The (10-10) surface of B6CrHf2 in P6/mmm (slab thickness = 13.8 Å) was studied in HSE06 (remark: doubtful: it includes the strain energy of another functional's geometry), where its surface energy σ equals 3.30 J/m². A neutral Ag-on-Pd antisite (12-fold site) in Pd5Ag2Te in I4mm (32-atom cell) was studied in HISS, where its DOS near E_F (about ±0.4 eV) equals 0.242 states/eV per atom. Within PET-OMat-S (machine-learned potential), FeNb2V3 in P6_3/mmc is found to have a lowest q = 0 optical phonon frequency ν_opt (minus sign if imaginary) of 117.3 cm-1. Within PBEsol+DMFT, N4Ti4V in I4/m is found to have a long-time d-shell moment in the paramagnet (maximum over sites) of 0.601 μB and an instantaneous d-shell moment (maximum over sites) of 1.933 μB. C8GdY3 in Immm was studied in PBEsol, where its average volume per atom equals 13.6 Å^3/atom. Within r2SCAN+D3(BJ), a sheet of alpha-MgCl2 in R-3m (1 layer) is found to have an ionisation energy of 8.62 eV. The (110) surface of rock-salt GaTe in Fm-3m (10.2 Å film) was studied in TASK, where its DOS near E_F (about ±0.2 eV) equals 0.346 states/eV per atom. Within HSE06, the (001) surface of BiLaO4 in C2/c (slab thickness = 8.3 Å) is found to have an average nearest-neighbor distance of 2.109 Å, a slab thickness between the outermost nuclei of 7.469 Å and a minimum atomic pair distance r_min of 1.990 Å. N7Ta3W4 in P-6m2 was studied in r2SCAN, where its unit cell dimension a equals 2.895 Å and its lattice parameter c equals 20.12 Å. Within r2SCAN, Ga on the Sn site (Ga_{Sn}) in Li2Se3Sn2 in P-1 (on 1 of 10 sublattice sites) is found to have a substitutional energy of 0.63 eV. Cd on the In site (Cd_{In}) in Ga2In4LaPd in P4/mmm (on 1 of 16 sublattice sites) was studied in SG4, where its substitutional energy equals 0.04 eV. Y substituting for In (site 1 of 2) in gamma-InSe in R3m (1 in 14) was studied in LDA, where its theoretical occupied-unoccupied gap equals 0.059 eV.